First-principles data

With r2SCAN meta-GGA, we obtain for CrNiIr2 (I4/mmm) a resistivity × MFP, worst axis of 7.99 ×10⁻¹⁶ Ω m² and a spin polarisation of the current of 28 %.
With r2SCAN meta-GGA, we obtain for Cu6OF11 (P1) a ⟨V_Bader⟩(Cu) of 8.9 Å^3, a ⟨V_Bader⟩(O) of 12.8 Å^3 and a ⟨V_Bader⟩(F) of 12.3 Å^3.
With HSE06 hybrid DFT, we obtain for F7NaZn3 (C2/c, no. 15) a calculated E_gap of 5.31 eV.
Calculations on Ga8Ni3Rh2 (Cmmm, no. 65) with r2SCAN meta-GGA yield an unscreened plasma energy of the conduction electrons of 4.77 eV, an unscreened plasma energy (minimum over polarisation directions) of 4.13 eV, an energy of the lowest-lying plasmon of 15.22 eV, a negative of the ratio of the real to the imaginary part of the permittivity at 633 nm of 0.66, a fraction of incident sunlight absorbed by an opaque specimen of 33 % and a VLT (10 nm film) of 38 %.